When Cd<sub>2</sub>HgSSe<sub>2</sub> [#8] is calculated with PET-OMat-S+D3(BJ) (machine-learned potential), the G<sub>VRH</sub> is 14.21 GPa, the VRH Young's modulus is 39.05 GPa, the isotropic Poisson ratio (VRH) is 0.374, the longitudinal sound speed in the polycrystalline material is 3.392 km/s, the polycrystalline shear wave velocity is 1.521 km/s and the θ<sub>D</sub> from elastic constants is 168.8 K. We ran HSE06 hybrid DFT on Al7Sb5As2 [R3m] (at 4.5 GPa) and found that its atomic volume is 25.7 A^3/atom.